Simulation summary

Within r²SCAN+rVV10, polar orthorhombic Hf0.5Zr0.5O2 (No. 29) with 3.12% of the anions replaced by N and 1.56% of the O sites vacant to balance charge (in-plane lattice fixed to the polar phase's (111) plane at -2% biaxial strain, most stable orientation of this phase, one Hf16Zr16O61N2 special quasirandom structure) is found to have an average Bader charge per Hf atom of 2.71 e, an average Bader charge per Zr atom of 2.67 e, an average Bader charge per O atom of -1.35 e and an average Bader charge per N atom of -1.71 e.
A substitutional niobium impurity at the magnesium site (Nb_Mg) in periclase (MgO) (net magnetization 0 μB (q = +3), 1 μB (q = +2)) was studied in DD-r²SCAN (remark: the carrier changes its orbital on the way; such barriers missed their lab check, and real ones can be far lower), where its classical hole-capture energy barrier from the crossing of the configuration-coordinate curves, initial charge +2 equals 0.96 eV and its non-radiative hole-capture barrier by Marcus theory, starting from charge state +2 equals 0.88 eV.
the reaction Rh(cod)(Cp)* → Rh(cyclo[CCHCHCHCH])(cod)* + H* on Rh(111) precovered with 7.6 O per nm² (1.57 nm² cell, cod: 1,5-cyclooctadiene) was studied in RPBE//rev-vdW-DF2 (remark: the layer rearranges into a higher form than its reference, and a lower one may exist; the layer has a lower arrangement that the search missed; the search may have missed a lower arrangement of the layer; the reactant is unbound in this method, so this means little), where its activation energy (E_a) relative to the adsorbed reactant state equals 0.84 eV.
Within rev-vdW-DF2, SiH3Cl on Co/Si-terminated CoSi(100) with preadsorbed acac (2.6 nm⁻²) (1.56 nm² cell, acac: acetylacetonate) is found to have a shortest Si–Co bond length between adsorbate and surface of 2.21 Å, a minimum Si-Si bond length between adsorbate and surface of 2.55 Å, a shortest H–Co bond length between adsorbate and surface of 1.53 Å, a shortest H–Si bond length between adsorbate and surface of 1.83 Å, a longest Si–H bond in the adsorbed species of 1.80 Å and a Si–Cl bond length in the adsorbate of 2.10 Å.
the gas-phase ligand-exchange reaction WH2F4 + SiH4 → WH3F3 + SiH3F was studied in ωB97X-D3(BJ), where its molar reaction entropy Δ_rS at T = 298 K and p = 1 bar equals 28.0 J/(mol K) and its reaction zero-point energy change ΔE_ZPE equals 0.5 kJ/mol.
Within HSE06 on r²SCAN geometries, a Zn atom (bonded to 4 O at 1.92 to 2.09 Å) in indium zinc oxide (amorphous, 1 In per 1 Zn) (defect-free, melt-quenched sample 7) (remark: such values missed their lab check; a learned potential made the glass; the sign means little, as η is near 1) is found to have a QCC C_Q for Zn-67 of -23.4 MHz.
Interstitial Ni in C [Fd-3m] (charge +1, 1 unpaired electron, no free-carrier scattering, 1e20 defects/cm³) was studied in r²SCAN + T-matrix and Boltzmann transport (remark: this method missed its lab check on dopants that give free carriers; leaves out scattering by the defect's spin or reorientation; may not be converged in the phonon mesh; rough, as its electronic state depends on the k-points; rough, as an atom is too loosely held to be harmonic), where its κ_L (300 K, massless defect, IFC perturbation only) equals 234 W m⁻¹ K⁻¹.
Within optB88-vdW//rev-vdW-DF2, adsorbed H atom on the (10-15) surface of Ru precovered with 2.4 C6H5C2H5 per nm² (1.69 nm² cell, PhEt: ethylbenzene) (remark: the same calculation in rev-vdW-DF2 missed its lab check on clean surfaces) is found to have an E_f [reference species: H2(g)] of -0.58 eV.
Within RPBE ΔSCF on r²SCAN+rVV10 geometries, a surface Al atom (bonded to 8 Al, and to O of the adsorbate; 0.3 Å above the adsorbate-free surface's top heavy atom; one of 2 alike) beside the adsorbed product of the step Cu(acac)2 → Cu(acac)* + acac* on bare (111)-oriented aluminum surface (adsorbed at a surface density of 0.91 × 10¹⁴ per cm²) (remark: its lab check passed, but had no case like this; the product may have lower forms) is found to have a binding energy of the Al 2p3/2 photoemission line (zero at the Fermi level, calibrated using one measured line) of 73.15 eV and an Al 2p3/2 core-level shift with respect to the substrate line of 0.51 eV.
Within r²SCAN on HSE06 geometries, a substitutional rhenium impurity at the titanium site (Re_Ti) in rutile TiO2 (charge 0, spin 3/2, about D2h symmetry, nucleus: Ti with 6 O at 1.93 to 1.99 Å, 3.58 Å from the atom with the most spin, mean of 4 alike) (remark: not checked against measurements) is found to have a C_Q(⁴⁷Ti) of -18.7 MHz.
A C atom (in C2H5; bonded to 3 H and C) of the adsorbed product of the step GaEt3 → GaEt2* + Et* on bare TiN(100) (coverage 0.86 per nm²) was studied in PBEsol ΔSCF on r²SCAN+rVV10 geometries (remark: not checked against measurements; the product may have lower forms), where its C 1s CLS (reference: C bonded to 3 H and C in gas-phase Et3Ga, work function φ of the adsorbate-free surface added) equals -2.43 eV.
The band of the symmetric C-H stretch of CH2 bonded to C and Ru (mixed with the antisymmetric C-H stretch of CH3 bonded to C; 2 modes per cell) at the reacting site after the step Ru(dmbd)(CO)3 → Ru(dmbd)(CO)2* + CO* (dmbd = 2,3-dimethylbutadiene) on bare Mo(110) (1.1 nm² cell) was studied in rev-vdW-DF2 (remark: not checked against measurements; the product may have lower forms), where its IR band intensity per simulation cell (electric field along the surface normal) equals 3.3 km/mol.
Within ωB97M-V//ωB97X-D3(BJ), the gas-phase dissociation ZrF(NMe2)2⁺ → ZrF(NMe2) + NMe2⁺ (rearranged) (remark: not checked against measurements; a ground state's spin is unsure) is found to have a dissociation energy (T = 0 K) of 4.00 eV.
Within r²SCAN, an O atom (bonded to 1 In and 3 Zn; 2.99 Å from the defect) at an O vacancy holding one H (charge +1; as H on metal; the missing O was bonded to 3 In and 1 Zn; nearest metals Zn at 2.0 Å, In at 2.3 Å, In at 2.4 Å, In at 2.8 Å and In at 2.8 Å) in amorphous In-Ga-Zn oxide (In:Ga:Zn = 5:1:6) (remark: such values missed their lab check; a learned potential made the glass) is found to have a ¹⁷O NMR quadrupolar coupling parameter C_Q of 2.12 MHz and an asymmetry parameter of the nuclear quadrupole interaction of 0.45.
Within r²SCAN on r²SCAN+rVV10 geometries, an O atom (in ClH2OSi; bonded to H and Si; donating an H bond to O) of the adsorbed product of the step O-SiHCl2* + H2O → O-SiHCl(OH)* + HCl (earlier: SiHCl3 binds at O-H and loses Cl as HCl) on amorphous InGaZnO4 with 6.9 OH per nm² (coverage 0.86 per nm²) (remark: one small patch, and a learned potential made the glass; the surface is metastable, as it has a lower form; the product may have lower forms) is found to have a Bader effective charge of oxygen in the ground state of -1.50 e, an O Bader charge (core-hole state, incl. hole charge) of -0.85 e and a ΔN_Bader of the adsorbate (core-hole state minus ground state, overestimates charge transfer) of 0.17.
Within HSE06 on r²SCAN geometries, an O atom (bonded to 2 In and 2 Ga at 1.83 to 2.33 Å) in indium gallium oxide (amorphous, 1 In per 2 Ga) (defect-free, melt-quenched sample 3) (remark: such values missed their lab check; a learned potential made the glass) is found to have a ¹⁷O NMR quadrupolar coupling parameter C_Q of -2.39 MHz.
Within r²SCAN-D4/SMD//B3LYP-D4 with 12 explicit outer waters, the ligand substitution [Ir(H2O)6]³⁺ + C2H4NO2⁻ → [Ir(C2H4NO2)(H2O)4]²⁺ + 2 H2O in water (ligand, in any protonation state: glycinate) (remark: the same calculation in ωB97M-V/SMD missed its lab check; the method's mean absolute error on like measurements is 2.9 log units) is found to have a binding constant expressed as log10 K at 25 °C of 19.0.
Within r²SCAN + transition-state theory with a kT/h prefactor, a Ge-centred dangling bond with Si₂Ge back-bonds near the SiO2/Si0.25Ge0.75(001) interface with Si0.25Ge0.75 at its own relaxed lattice constant (1.4 Å into the Si0.25Ge0.75 from interface 1, total charge 0, reaction: Ge• + NH3 → Ge-NH2 + H) (remark: one path at one site in one model; the released atom ends up bonded, not free; an end point may not be fully relaxed; the products have a lower arrangement; not checked against measurements) is found to have a log10(k_reverse [s⁻¹]) at 125 °C, incl. ZPE of 5.1 and a log10(k_reverse [s⁻¹]) at 400 °C, incl. ZPE of 8.5.
the reaction Ti(CH3)2Cp2* → Ti(CH2)(CH3)Cp2* + H* on Si-terminated C54-TiSi2(111) precovered with 3.9 N(CH3)2 per nm² (cell cross-section 1.82 nm^2) was studied in RPBE//rev-vdW-DF2 (remark: the barrier may be too high, as the path starts above the reactants' lowest state; the layer rearranges into a higher form than its reference, and a lower one may exist; the search may have missed a lower arrangement of the layer; only an estimate, as no saddle converged), where its E_TS relative to the gas-phase reactant equals 4.32 eV and its ΔE_a,app (covered − clean), with gas-phase reference states equals 3.14 eV.
Mg-Zr co-doped wurtzite AlN with 8.33% Mg and 8.33% Zr on the cation sites ((0001) film, +2% biaxial strain, one Al40Mg4Zr4N48 SQS, lowest-barrier unconstrained switching path found, 48 f.u.) was studied in GGA-PBEsol (remark: not checked against measurements), where its ferroelectric switching energy barrier equals 68.3 meV per formula unit.
Within DD-PBE0 on HSE06 geometries, a sulfur–tantalum defect pair (S_O–Ta_Hf) in monoclinic HfO2 [P2_1/c, #14] (charge 0, spin 1/2, on the O site with 3 Hf at a mean 2.08 Å, about C1 symmetry, nucleus: O with 2 Hf at 2.06 to 2.08 Å and 1 Ta at 2.10 Å, 2.1 Å from the atom with the most spin) (remark: the sign means little, as η is near 1) is found to have a ¹⁷O quadrupole coupling constant of -2.33 MHz.
Within GGA-PBEsol, an isolated W adatom on 2 ML of pseudomorphic Ru on Ir(111) (remark: the same calculation in r2SCAN+rVV10 missed its lab check on metal adatoms; the added element's arrangement is assumed) is found to have a ΔE_ads from the free atom (negative = exothermic) of -7.688 eV.
The reaction InCH3(g) + H* → InH(CH3)* (insertion in a surface bond) at a surface N atom on InN(000-1) with adsorbed H (3/4 ML H, 1.30 nm² supercell) was studied in r²SCAN+rVV10, where its Bader atomic charge Q(N) of the reacting atom in the transition-state structure equals -1.42 e, its Bader atomic charge Q(H) of the reacting atom in the transition-state structure equals -0.10 e and its Bader atomic charge Q(In) of the reacting atom in the transition-state structure equals 0.99 e.
An O atom (of a hydroxyl; neighbours Ga at 1.91 Å (which has 4 O), In at 2.29 Å (6 O), In at 2.52 Å (4 O); H at 0.997 Å; 1.0 Å from the defect) at interstitial H (charge -1; as a hydroxyl; nearest metals Ga at 2.3 Å, Ga at 2.3 Å, Ga at 2.7 Å, In at 2.8 Å and In at 2.9 Å) in amorphous multicomponent oxide with In, Ga and Zn cations in a mole ratio of 2:3:1 was studied in HSE06 ΔSCF on r²SCAN geometries (remark: a learned potential made the glass; metals trap two of the electrons, and in HSE06 such forms are almost never as stable as charge +1; without the cell's charged background, about 0.2 eV higher per unit of positive charge), where its ΔE_B(O 1s) with respect to the pristine-film O average equals 1.77 eV.
A substitutional calcium impurity at the aluminum site (Ca_Al) in tetragonal InAlP2 [P-4m2, #115] was studied in r²SCAN with HSE06 band edges + a polaron self-interaction correction (remark: may be too deep; this method missed its lab check), where its acceptor ionization energy (0/−) equals 0.30 eV and its acceptor level (0/−) below E_c equals 1.97 eV.
Within rev-vdW-DF2//r²SCAN+rVV10, the reaction NH3(g) → N(surface) + 3/2 H2(g) on initially bare InP(110), after adsorbing 2.7 N per nm² (1.47 nm² cell) (remark: r2SCAN+rVV10 missed its lab check on metals; a rebuilt layer, which a real surface needn't reach) is found to have a ΔE_r averaged over coverage from 0 to this value of 0.94 eV.
Within r²SCAN ΔSCF on r²SCAN+rVV10 geometries, a surface O atom (bonded to 2 Zr, and to Hf of the adsorbate; 0.8 Å below the adsorbate-free surface's top heavy atom; one of 2 alike) beside the adsorbed product of the step O-HfCl3* + H2O → O-HfCl2(OH)* + HCl (earlier: HfCl4 binds at O-H and loses Cl as HCl) on hydroxylated monoclinic ZrO2 (001) facet with 7.5 μ-OH groups per nm² (adsorbed at a surface density of 0.93 × 10¹⁴ per cm²) (remark: its lab check passed, but had no case like this; the product may have lower forms) is found to have an O 1s binding energy (referenced to the vacuum level of the adsorbate-free surface, calibrated to one measured line) of 534.88 eV, an O 1s core-level shift with respect to the substrate line of -0.14 eV, an O 1s BE shift from the substrate line (initial-state part only) of -0.30 eV and a final-state term of ΔE_B(O 1s) relative to the substrate peak of 0.16 eV.
Within RPBE//rev-vdW-DF2, SiH2Cl2 adsorbed on Si-terminated NbSi2(10-12) precovered with 7.8 CH3 per nm² (1.53 nm² cell) (remark: the same calculation in rev-vdW-DF2 missed its lab check on clean surfaces; the surface itself rearranges; it may split as it lands; may include a further rebuilding of the surface) is found to have an adsorption energy E_ads (negative = bound) of 0.12 eV.
Within ωB97X-D3(BJ), the gas-phase silylation Ir(CH2CHCHCH2)Cp + SiH4 → Ir(CH2CHCHCH2)(SiH3) + CpH (remark: an atom bridges the metal and another atom in the product) is found to have a r_Ir–Si (new bond in product 1) of 2.21 Å, a Mayer bond order of the first product's new iridium–silicon bond of 1.28 and a q_Hirshfeld(Ir) in product 1 of -0.12 e.
a polar-face SiO2/4H-SiC structure with one Si atom near the interface replaced by V (1.3 Å from the SiO2/4H-SiC(000-1) interface (C face, interface 2), on the SiC side, site bonded to 4 C) was studied in HSE (remark: one site in one model; one charge is only metastable; includes a wider rearrangement of the stack; not converged with the cell's size), where its Fermi level above the amorphous SiO2 VBM at which charge states -1 and -3 have equal formation energy equals 5.77 eV, its conduction band minimum of amorphous SiO2 minus the (-1/-3) charge transition level equals 1.70 eV, its defect level (-2/-3) above E_V of 4H-SiC equals 3.36 eV, its (-2/-3) level below E_C of 4H-SiC equals -0.22 eV, its Fermi level above the amorphous SiO2 VBM at which charge states -2 and -3 have equal formation energy equals 5.72 eV and its conduction band minimum of amorphous SiO2 minus the (-2/-3) charge transition level equals 1.75 eV.
An O atom (bonded to C, and to 2 La of the surface) of intact adsorbed acetic acid on bare hexagonal La2O3(0001) (coverage 0.83 per nm²) was studied in HSE06 ΔSCF on r²SCAN+rVV10 geometries (remark: its lab check passed, but had no case like this; at best metastable, as a reacted form is lower; a little less sure, as it converged slowly), where its O 1s binding energy (referenced to the vacuum level of the adsorbate-free surface, calibrated to one measured line) equals 534.86 eV.
C on O's site next to interstitial H in HfZrO4 [Pc] (on the O site with 2 Hf + 2 Zr neighbours at a mean 2.19 Å, net spin 1 μB at charge 0 and 0 μB at charge -1, in a metastable form at charge 0) was studied in HSE (remark: one charge is never the lowest (negative U); such values missed their lab check), where its lattice relaxation energy in charge state 0, starting from the relaxed structure of charge state -1 equals 1.03 eV, its S (q = 0, from the q = -1 geometry) equals 29, its effective phonon energy ħΩ in charge state 0, along the 0/-1 configuration coordinate equals 29 meV, its lattice relaxation energy in charge state -1, starting from the relaxed structure of charge state 0 equals 1.10 eV, its S (q = -1, from the q = 0 geometry) equals 30 and its effective phonon energy ħΩ in charge state -1, along the 0/-1 configuration coordinate equals 31 meV.